DFT results

MACE-MPA-0 (machine-learned potential) gives Y$_{2}$ScAlO$_{6}$ (space group R$\bar{3}$) a C$_{44}$ of 58.97 GPa, a Poisson's ratio (Voigt–Reuss–Hill average) of 0.277, a longitudinal sound speed in the polycrystalline material of 7.036 km/s, a transverse acoustic velocity v$_{T}$ in polycrystalline form of 3.908 km/s and an elastic Debye temperature θ$_{D}$ of 571.0 K. r2SCAN+rVV10 predicts that a (100) slab of TiNb$_{2}$Al$_{9}$ (space group C2/m) (thickness t = 6.8 Å) has a WF of 4.42 eV. DFT (PBE) predicts that a nanosheet of Hf$_{2}$SnS$_{5}$O has a conduction-band effective mass of 0.39 m_e. PBE+D3(BJ) gives selenium-site sulfur (S$_{\mathrm{Se}}$) in MoSeTe (space group P6$_{3}$mc) (1 of 8 replaced) an a of 3.377 angstrom, a cell parameter along the c axis of 13.13 angstrom, an average distance from the dopant site to its 3 nearest neighbors of 2.415 angstrom and a ΔV/V (per-atom volumes) of -0.782 %.